Computed values

r2SCAN+rVV10 gives Zn substituting for Mg in Sr4Mg3 in Cmmm (1 in 12) a substitutional energy of 0.29 eV.

optB88-vdW gives a Ge_Al center in tetragonal LaAg₃Al in I4mm, tetragonal (substitution level 1/5) (remark: doubtful: it includes the strain energy of another functional's geometry) a substitutional energy of -0.12 eV.

LDA predicts that an In_Ge center in cubic V₇Ge in Pm-3, cubic (substitution level 1/4) (remark: doubtful: it includes the strain energy of another functional's geometry) has a substitutional energy of 2.01 eV.

r2SCAN+D3(BJ) predicts that a Ge_Ga center (site 3 of 4) in monoclinic Ga₄Al₃N₅P₂ in Cm, monoclinic (substitution level 1/8) has a substitutional energy of 2.25 eV.

LDA predicts that a Sb_As center (site 4 of 4) in triclinic GaAl₄PAs₄ in P1, triclinic (substitution level 1/12) (remark: doubtful: it includes the strain energy of another functional's geometry) has a substitutional energy of 0.84 eV.

SevenNet-l3i5 (machine-learned potential) gives a Bi_S center (5-fold site) in orthorhombic BaLaAgS₃ in Cmcm, orthorhombic (substitution level 1/18) a substitutional energy of 2.86 eV.

PBEsol predicts that a Ga_Nb center in orthorhombic KNbO₃ (potassium niobate) in Amm2, orthorhombic (substitution level 1/6) has a substitutional energy of 7.30 eV.

HSE06 predicts that a Sn_Si center (site 2 of 2) in tetragonal MgBeSi₂As₄ in I-4, tetragonal (substitution level 1/16) (remark: doubtful: it includes the strain energy of another functional's geometry) has a substitutional energy of 0.02 eV.

rev-vdW-DF2 predicts that Si substituting for Pt in Pt2Al3 in P-3m1 (1 in 18) (remark: doubtful: it includes the strain energy of another functional's geometry) has a substitutional energy of 3.41 eV.

r2SCAN+SOC predicts that a Ga_Sn center in tetragonal TaSn₂ in I4/mcm, tetragonal (substitution level 1/16) (remark: doubtful: it includes the strain energy of another functional's geometry) has a substitutional energy of -0.09 eV.

PET-OMat-S (machine-learned potential) gives a Sn_Al center in L21 Co₂FeAl (substitution level 1/8) a substitutional energy of 1.51 eV.

PBEsol predicts that a Cu_Ru center in rhombohedral VRuCoSi₃ in R3m, rhombohedral (substitution level 1/4) has a substitutional energy of 0.53 eV.

HSE06 predicts that a Hg_Ga center (next to 3 N and 1 P) in monoclinic Ga₃Al₅N₄P₄ in Pm, monoclinic (substitution level 1/6) has a substitutional energy of 1.99 eV.

HSE06 gives a Br_Te center in tetragonal GaSiTe₄ in I-4, tetragonal (substitution level 1/20) (remark: doubtful: it includes the strain energy of another functional's geometry) a substitutional energy of -1.18 eV.

MACE-MPA-0+D3(BJ) (machine-learned potential) gives Ti substituting for In in beta-InSe in P63/mmc (1 in 16) a substitutional energy of 0.10 eV.

PBEsol predicts that a Ge_In center in orthorhombic MgLa₃Pt₂AuIn₂ in Amm2, orthorhombic (substitution level 1/8) has a substitutional energy of -0.04 eV.

BEEF-vdW predicts that substitutional strontium on the francium site in Fr$_{2}$Pd$_{3}$Te$_{4}$ in Fmmm (sublattice concentration 1/8) (remark: doubtful: it includes the strain energy of another functional's geometry) has a substitutional energy of 0.27 eV.

r2SCAN predicts that a S_F center (site 3 of 4) in monoclinic TlInTiF₆ in Cm, monoclinic (substitution level 1/24) has a substitutional energy of 4.19 eV.

PET-OMat-S (machine-learned potential) gives S substituting for Te in In4BiTe2 in I41/amd (1 in 8) a substitutional energy of -0.10 eV.

PBEsol predicts that Ge substituting for Sn (site 3 of 3) in Mg6Sn5Bi in C2/m (1 in 10) has a substitutional energy of 0.23 eV.

PBEsol predicts that an I_Te center in rhombohedral Pd₂Te₃ in R-3c, rhombohedral (substitution level 1/18) has a substitutional energy of 0.15 eV.

WC gives a Pb_Ge center in trigonal Pd₆Ge₂As in P31m, trigonal (substitution level 1/12) (remark: doubtful: it includes the strain energy of another functional's geometry) a substitutional energy of 1.21 eV.

r2SCAN+D3(BJ)-ATM predicts that Ge substituting for In (next to 4 As) in In3Ga4P3As4 in R3m (1 in 9) (remark: doubtful: the k-mesh, or the interpolation on it, may be too coarse) has a substitutional energy of 1.07 eV.

HSE06 predicts that a Ni_V center in spinel Mg₂VO₄ (substitution level 1/4) (remark: doubtful: it includes the strain energy of another functional's geometry) has a substitutional energy of 5.19 eV.

HSE06 gives a Mo_Ga center in GaP (gallium phosphide) (substitution level 1/16) (remark: doubtful: it includes the strain energy of another functional's geometry) a substitutional energy of 2.70 eV.

optPBE-vdW gives As substituting for Se in stannite Cu2CdSnSe4 in I-42m (1 in 16) (remark: doubtful: it includes the strain energy of another functional's geometry) a substitutional energy of 0.96 eV.

r2SCAN gives a Ti_Hf center (15-fold site) in hexagonal Hf₂Ni₁₂P₇ in P-6, hexagonal (substitution level 1/4) a substitutional energy of 0.39 eV.

HSE06 gives a Hg_Ag center in monoclinic Ag₂MnF₅ in C2/c, monoclinic (substitution level 1/8) a substitutional energy of 1.41 eV.

r2SCAN predicts that Ti substituting for Co in Mn2CoGa in F-43m (1 in 8) (remark: doubtful) has a substitutional energy of 0.22 eV.

PBEsol gives a Ge_C center (site 3 of 3) in rhombohedral Ti₈C₅ in R-3m, rhombohedral (substitution level 1/10) a substitutional energy of 3.96 eV.

r2SCAN+rVV10 gives a N_O center (site 3 of 3) in monoclinic NaPb₂O₆I in P2₁/c, monoclinic (substitution level 1/24) (remark: doubtful: it includes the strain energy of another functional's geometry) a substitutional energy of 4.75 eV.

PET-MAD-S 1.6 (machine-learned potential) gives a Br_Te center (site 1 of 2) in rhombohedral La₈GeP₃Te₄ in R-3m, rhombohedral (substitution level 1/8) a substitutional energy of -0.14 eV.